DFT results

PBEsol predicts that YAgBi2 in P4/nmm, tetragonal has a resistivity at 300 K of a square wire 8 nm wide, with spin-orbit coupling of 66.9 μΩ cm.